DFT results

Substitutional C on the O site in MgO (total spin moment of 2 μB in the +2 charge state and 3 μB in the +1 charge state) was studied in HISS (remark: one charge is never the lowest (negative U); a lower electronic state was found; such values missed their lab check), where its Eem for electron capture at q = +2 (vertical, if radiative) equals 0.80 eV and its vertical photoionization energy for hole emission from charge state +2 equals 7.01 eV.